HSE run on monoclinic CuPt₅PdCo₄Fe in Pm (remark: doubtful: the cell isn't fully relaxed) finished: DOS near EF (about ±0.4 eV) = 0.269 states/eV per atom, spin polarization near EF = -23.39 %, maximum atom-resolved spin moment = 3.645 μB
HLE17 run on hexagonal InTa₄C₃ in P6₃/mmc, germanium incorporated on the carbon sublattice (site 1 of 2), 16.7% Ge finished: DOS near EF (about ±0.4 eV) = 0.442 states/eV per atom
GGA-PBEsol run on orthorhombic Au₄Cd₂Mg₂Ba₃ in Imm2 finished: DOS near EF (about ±0.4 eV) = 0.534 states/eV per atom, Ba₃Mg₄Au₄–Ba₃Cd₄Au₄ mixing energy (Immm endmembers as reference) = -6.645 meV/atom
r²SCAN+rVV10 run on orthorhombic SrSi₆ in Cmcm finished: DOS near EF (about ±0.4 eV) = 0.270 states/eV per atom
BEEF-vdW run on TmBi2O4Cl in P4/mmm, neutral Bi vacancy, 32-atom cell finished: DOS near EF (about ±0.4 eV) = 0.647 states/eV per atom, spin polarization near EF = -61.82 %, total spin magnetic moment of the cell = 10.86 μB, maximum atom-resolved spin moment = 1.912 μB
GGA-PBEsol run on hexagonal Co₆FeP₄ in P-6m2 (remark: not the ground state) finished: DOS near EF (about ±0.4 eV) = 0.845 states/eV per atom, spin polarization near EF = -37.71 %, maximum atom-resolved spin moment = 2.639 μB
HSE run on monoclinic Sn₂RhCa in P2₁/m finished: DOS near EF (about ±0.4 eV) = 0.307 states/eV per atom
SOGGA run on Ni6AgS8 in R-3, Cl substituting for S (next to 1 Ag and 3 Ni), 1 in 16 finished: DOS near EF (about ±0.4 eV) = 0.619 states/eV per atom
HSEsol run on rhombohedral AuPd₃Ca₂ in R-3m, neutral hydrogen at an interstitial site, 24-atom cell finished: DOS near EF (about ±0.4 eV) = 0.299 states/eV per atom
r²SCAN run on tetragonal HfSc₁₄Mg in P4/mmm, neutral scandium vacancy defect (site 1 of 5), 32-atom cell finished: DOS near EF (about ±0.4 eV) = 1.634 states/eV per atom
AM05 run on tetragonal AlV₃ in P4/mmm finished: DOS near EF (about ±0.4 eV) = 0.890 states/eV per atom
r²SCAN run on monoclinic TiZr₂HfTe₈ in P2/m finished: DOS near EF (about ±0.4 eV) = 0.338 states/eV per atom
GGA-PBEsol run on monoclinic ZrHfCa₂Sb₄ in P2/m, selenium incorporated on the antimony sublattice (next to 3 Ca, 1 Hf and 2 Zr), 1 in 16 finished: DOS near EF (about ±0.4 eV) = 0.298 states/eV per atom
TM run on La2AgZn4Ge3 in C222, Sn substituting for Ge (4-fold site), 1 in 9 finished: DOS near EF (about ±0.4 eV) = 0.292 states/eV per atom
vdW-DF-C09 run on orthorhombic Ni₂CaO₅ in Pmmn, copper incorporated on the nickel sublattice, 1 in 8 finished: DOS near EF (about ±0.4 eV) = 0.522 states/eV per atom, spin polarization near EF = -14.16 %, total spin magnetic moment of the cell = 5.347 μB, maximum atom-resolved spin moment = 0.620 μB
r²SCAN run on rhombohedral GaMg₃Ca₂ in R-3m, silicon incorporated on the gallium sublattice, 12.5% Si finished: DOS near EF (about ±0.4 eV) = 0.573 states/eV per atom
r²SCAN+D3(BJ) run on triclinic Mo₄TaSe₁₀ in P1 finished: DOS near EF (about ±0.4 eV) = 0.355 states/eV per atom
HSE run on Ti2GaN in P63/mmc, Cr substituting for Ga, 1 in 8 finished: DOS near EF (about ±0.4 eV) = 0.306 states/eV per atom, spin polarization near EF = -3.01 %, total spin magnetic moment of the cell = 3.03 μB, maximum atom-resolved spin moment = 3.832 μB
HSEsol run on hexagonal Zr₄ZnC₂Bi in P-6m2, neutral zirconium antisite on the bismuth site, 32-atom cell finished: DOS near EF (about ±0.4 eV) = 0.511 states/eV per atom
HSE12s run on monoclinic Ni₄Pt₄Ge₅Si₃ in Cm, cobalt incorporated on the nickel sublattice (next to 3 Ge and 3 Si), 1 in 8 finished: DOS near EF (about ±0.4 eV) = 0.235 states/eV per atom
OFR2 run on In2Ga2BAs5 in R3m finished: DOS near EF (about ±0.4 eV) = 0.050 states/eV per atom
r²SCAN run on Ta5Si3 in Fmmm, Cd substituting for Ta (4-fold site), 1 in 20 finished: DOS near EF (about ±0.4 eV) = 0.355 states/eV per atom
HSE run on tetragonal CoIr₂Ru in I-4m2 finished: DOS near EF (about ±0.4 eV) = 0.838 states/eV per atom
GGA-PBEsol run on tetragonal Ni₃RhLa₂Si₄ in P-4m2 finished: DOS near EF (about ±0.4 eV) = 0.577 states/eV per atom